DFT results

PET-MAD-S 1.6 (machine-learned potential) gives Ta₃WVC₅ (Imm2, #44) a formation energy of -0.5 eV/atom.

PBE predicts that CuCo₂AlO₄ (C2/m, #12) (at 3 GPa) has a density of states N(E) averaged over approximately EF ± 0.2 eV of 0.328 states/eV per atom.